Crystal & Space group & Theory & Transparency bandwidth above the lowest plasmon energy [eV] & Bandwidth of hyperbolic dispersion [eV] & C*$_{ab}$ & Lightness index L* & a* & CIELAB b* \\
\hline
CaIn$_2$Se$_3$ & No. 164 & r2SCAN+rVV10 & 0.95 & 0.08 & 16 & 57 & 1 & -16 \\